Simulation summary

[HSE06@PBE] Hf3Se5Te, sheet, +0.8% uniaxial strain along a shortest lattice vector: ionization potential (IP) = 5.72 eV
[MS2] GeC, sheet, +1.6% uniaxial strain along a shortest lattice vector: ionization potential (IP) = 4.94 eV
[PBEsol+D3(BJ)] SnSSe, two-dimensional structure, +1.5% uniaxial strain in its plane, at right angles to a shortest lattice vector, other dimensions held (remark: doubtful): ionization potential (IP) = 6.45 eV
[rev-vdW-DF2] SnGeSe2, sheet, -1% uniaxial strain along a shortest lattice vector (remark: doubtful: the k-points may have missed a band edge, or a crossing of bands): ionization potential (IP) = 4.93 eV
[MS2] SbBiSe2Te, sheet (remark: doubtful): ionization potential (IP) = 5.22 eV
[LDA] CrMoO6, two-dimensional structure (remark: doubtful): ionization potential (IP) = 8.51 eV
[r2SCAN+rVV10+SOC] plumbous oxide, two-dimensional structure, +3% biaxial strain in its plane: ionization potential (IP) = 4.90 eV
[PBEsol] VReS4, two-dimensional structure: ionization potential (IP) = 5.72 eV
[r²SCAN] CrAsS4, sheet, +0.75% biaxial strain in its plane (remark: not the ground state): ionization potential (IP) = 6.33 eV
[HSE06] InSbSeTe2, two-dimensional structure: ionization potential (IP) = 5.80 eV
[PW91] ordered WS1.5Se0.5, two-dimensional structure, +1.5% uniaxial strain along a shortest lattice vector, other dimensions held (remark: doubtful): ionization potential (IP) = 5.44 eV
[PBE] stannous telluride, two-dimensional structure, +1.5% uniaxial strain in its plane, at right angles to a shortest lattice vector, other dimensions held (remark: doubtful: the k-points may have missed a band edge, or a crossing of bands): ionization potential (IP) = 4.18 eV